Computed values

When an O atom (bonded to 2 In and 1 Zn; 3.80 Å from the defect) at an O vacancy holding two H (charge +2; as one H on metal and a hydroxyl; the missing O was bonded to 2 In and 2 Zn; nearest metals In at 1.9 Å, In at 2.1 Å, Zn at 2.4 Å, Zn at 3.1 Å and Ga at 3.6 Å) in low-density non-crystalline InGaZnO4 (mass density 5.53 g/cm³) is calculated with LAK on r²SCAN geometries (remark: such values missed their lab check; a learned potential made the glass; the sign means little, as η is near 1), the electric quadrupole coupling constant C_Q of the O-17 nucleus is -3.22 MHz.